Relaxed structures from a DFT study of the aqueous oxidation of the Ge-Ge bond of Ge(OH)2-Ge on an edge of a ten-atom cage cut from germanium and capped with H, as on a (100) face (a cluster model of germanium) by peracetic acid; 3 further explicit waters, multistep oxidation

They can include metastable forms and fragments. Learned potentials proposed many of the starting structures.

The reactants' complex (2 C, 10 Ge, 26 H and 8 O atoms, singlet), relaxed in B3LYP-D4 in a continuum of water:
46
pbc="F F F"
O 0.199 -1.425 -1.501
Ge 0.034 -0.298 -0.054
O 0.935 -1.184 1.293
Ge -2.306 -0.114 0.611
Ge -3.43 0.701 -1.4
Ge -2.414 2.805 -2.117
Ge -2.598 4.437 -0.31
Ge -1.422 3.628 1.672
Ge -2.46 1.54 2.398
Ge 0.938 3.34 1.117
Ge 1.172 1.753 -0.722
Ge -0.054 2.525 -2.688
O -0.018 -3.507 1.916
O 0.924 -4.313 1.203
C 0.577 -4.541 -0.085
C 1.62 -5.368 -0.771
O -0.431 -4.094 -0.594
O 2.806 -1.871 -2.093
O 1.183 0.22 3.663
O 3.483 -1.62 0.537
H -0.185 -2.302 -1.309
H 1.894 -1.329 1.054
H -2.821 -1.508 1.044
H -3.338 -0.363 -2.52
H -4.933 0.924 -1.104
H -3.173 3.327 -3.367
H -2.004 5.795 -0.76
H -4.089 4.689 0.028
H -1.542 4.674 2.813
H -3.955 1.798 2.71
H -1.81 1.002 3.692
H 1.542 4.701 0.694
H 1.75 2.86 2.346
H 2.653 1.433 -1.04
H 0.12 1.509 -3.842
H 0.53 3.874 -3.174
H 0.329 -2.569 1.713
H 2.216 -4.688 -1.402
H 2.285 -5.87 -0.057
H 1.123 -6.099 -1.423
H 1.839 -1.698 -1.947
H 3.112 -1.137 -2.647
H 1.286 1.145 3.393
H 1.071 -0.267 2.814
H 3.34 -1.687 -0.443
H 4.024 -0.826 0.659

The products' complex (2 C, 10 Ge, 26 H and 8 O atoms, singlet), relaxed in B3LYP-D4 in a continuum of water:
46
pbc="F F F"
O 0.72 2.22 -2.124
Ge 0.946 1.551 -0.471
O 0.757 3.033 0.574
Ge 2.916 0.179 -0.075
Ge 2.242 -2.129 -0.516
Ge 0.791 -3.097 1.195
Ge 1.662 -2.593 3.419
Ge 1.799 -0.177 3.729
Ge 3.531 0.665 2.235
Ge -0.37 0.877 3.346
Ge -1.488 0.113 1.307
Ge -1.523 -2.319 1.137
O -0.578 0.613 -0.221
O -1.187 -0.886 -2.222
C -2.354 -0.613 -2.776
C -2.759 -1.593 -3.837
O -3.035 0.355 -2.443
O -1.885 3.809 0.444
O 1.026 0.15 -3.953
O -1.903 2.941 -2.212
H -0.225 2.522 -2.235
H 1.145 2.916 1.456
H 3.974 0.671 -1.09
H 3.544 -2.965 -0.575
H 1.591 -2.201 -1.915
H 0.805 -4.633 0.973
H 0.74 -3.222 4.492
H 3.068 -3.213 3.607
H 2.22 0.142 5.189
H 3.731 2.192 2.381
H 4.88 -0.021 2.547
H -1.324 0.476 4.499
H -0.253 2.418 3.366
H -2.865 0.801 1.122
H -2.276 -2.783 -0.129
H -2.269 -2.895 2.365
H -0.967 -0.247 -1.455
H -3.704 -1.293 -4.304
H -2.864 -2.591 -3.383
H -1.964 -1.661 -4.596
H -2.4 3.171 0.962
H -0.944 3.552 0.599
H 0.959 0.929 -3.354
H 0.389 -0.472 -3.565
H -2.316 2.052 -2.212
H -1.981 3.257 -1.28

An intermediate (2 C, 10 Ge, 26 H and 8 O atoms, singlet), relaxed in B3LYP-D4 in a continuum of water:
46
pbc="F F F"
O 2.193 -1.416 1.36
Ge 0.988 -0.041 0.746
O 2.264 1.227 1.323
Ge -0.922 -0.249 2.254
Ge -2.908 0.595 1.116
Ge -3.189 -0.544 -1.027
Ge -3.468 -2.93 -0.57
Ge -1.461 -3.806 0.516
Ge -1.17 -2.648 2.648
Ge 0.439 -3.488 -0.989
Ge 0.737 -1.108 -1.46
Ge -1.293 -0.303 -2.55
O 0.159 1.661 -0.341
O 0.049 2.812 0.523
C -0.684 3.807 0.009
C -0.804 4.946 0.981
O -1.19 3.771 -1.098
O 4.235 -1.305 -0.373
O 3.965 1.254 -0.517
O 2.147 2.203 -2.082
H 3.499 -1.429 0.297
H 1.859 2.111 1.344
H -0.655 0.509 3.58
H -4.155 0.293 1.987
H -2.854 2.13 0.949
H -4.472 -0.003 -1.718
H -3.735 -3.698 -1.89
H -4.704 -3.161 0.336
H -1.645 -5.324 0.788
H -2.405 -2.918 3.545
H 0.062 -3.199 3.408
H 0.154 -4.252 -2.308
H 1.727 -4.103 -0.39
H 1.977 -0.89 -2.363
H -1.579 -1.183 -3.797
H -1.142 1.147 -3.062
H 2.497 -1.244 2.264
H -0.542 5.882 0.466
H -0.165 4.807 1.862
H -1.856 5.014 1.299
H 4.124 0.244 -0.605
H 3.936 -1.781 -1.164
H 3.34 1.569 -1.264
H 3.331 1.307 0.321
H 1.945 1.696 -2.883
H 1.371 2.042 -1.472

An intermediate (2 C, 10 Ge, 26 H and 8 O atoms, singlet), relaxed in B3LYP-D4 in a continuum of water:
46
pbc="F F F"
O 2.502 0.34 1.364
Ge 0.123 0.437 0.803
O 0.12 1.019 2.547
Ge 0.593 2.102 -0.928
Ge 2.839 1.669 -1.784
Ge 3.015 -0.654 -2.521
Ge 1.382 -1.038 -4.296
Ge -0.869 -0.655 -3.426
Ge -1 1.685 -2.735
Ge -1.291 -2.242 -1.615
Ge 0.346 -1.931 0.175
Ge 2.572 -2.289 -0.761
O -1.846 0.294 0.724
O -2.579 1.514 0.505
C -2.933 2.167 1.624
C -3.828 3.325 1.303
O -2.567 1.842 2.739
O -0.031 -1.253 4.069
O 2.508 -1.752 3.12
O -2.484 -1.66 2.643
H 2.743 1.152 1.834
H -0.793 1.309 2.755
H 0.451 3.523 -0.332
H 3.92 2.023 -0.738
H 3.079 2.59 -3.008
H 4.446 -0.893 -3.075
H 1.514 -2.487 -4.83
H 1.653 -0.092 -5.493
H -1.909 -0.899 -4.554
H -0.608 2.572 -3.944
H -2.437 2.085 -2.333
H -2.736 -2.117 -1.08
H -1.145 -3.677 -2.183
H 0.065 -2.864 1.374
H 2.593 -3.701 -1.401
H 3.663 -2.28 0.333
H 2.569 -0.386 2.038
H -4.842 3.075 1.657
H -3.861 3.534 0.227
H -3.479 4.207 1.858
H -0.849 -1.585 3.639
H 0.085 -0.376 3.628
H 2.553 -2.519 2.529
H 1.576 -1.736 3.452
H -2.367 -0.921 2.006
H -2.457 -2.456 2.09

A reactant or product on its own (10 Ge, 16 H and 3 O atoms, singlet), relaxed in B3LYP-D4 in a continuum of water:
29
pbc="F F F"
O 4.036 0.914 1.463
Ge 2.291 0.998 0.995
O 1.969 2.659 1.65
O 1.501 -0.155 2.114
Ge -0.264 -0.511 2.463
Ge -0.72 -2.674 1.428
Ge -0.771 -2.439 -0.997
Ge -2.568 -0.898 -1.587
Ge -2.08 1.331 -0.724
Ge -1.734 1.292 1.691
Ge -0.098 2.172 -1.863
Ge 1.789 0.706 -1.377
Ge 1.377 -1.652 -1.846
H 4.497 0.194 1.006
H 1.041 2.914 1.527
H -0.28 -0.589 4.012
H -2.088 -3.193 1.933
H 0.357 -3.694 1.871
H -1.045 -3.828 -1.635
H -3.905 -1.421 -1.007
H -2.738 -0.829 -3.125
H -3.271 2.281 -1.025
H -1.172 2.654 2.169
H -3.094 1.085 2.403
H -0.322 2.197 -3.394
H 0.253 3.61 -1.416
H 3.077 1.19 -2.087
H 2.537 -2.49 -1.257
H 1.426 -1.824 -3.384
